Simulation summary

crystal & space group & theory & formation energy [eV/atom] & experimental value \\
\hline
Ge$_{2}$SbGaTe$_{5}$ & P3m1, no. 156 & rVV10 & -0.11 & - \\
LiNaO & P4/nmm, no. 129 & DFT (PBE) & -1.57 & - \\
LiBr & Pm$\bar{3}$m, no. 221 & SevenNet-0+D3(BJ) (machine-learned potential) & -1.53 & LiBr (NaCl type, Fm-3m): formation enthalpy -83.9 kcal/mol (298 K) \\
Ir2ZnGa2 & I4/mmm & SevenNet-l3i5 (machine-learned potential) & -0.09 & - \\